Calculated properties

compound  system  functional  remark  isotropic component of the boron-11 hyperfine interaction [MHz]  dipolar hyperfine coupling T of ¹¹B (A∥ = a_iso + 2T) [MHz]
c-boron nitride  complex of substitutional S on the N site and a missing B atom, charge +1, spin 1/2, about Cs symmetry, nucleus: B with 4 N at 1.53 to 1.56 Å, 1.53 Å from the atom with the most spin, mean of 2 alike  HSE06  may be spin-contaminated; in a test radical the isotropic part was over 25% off the all-electron value  -17.8  2.22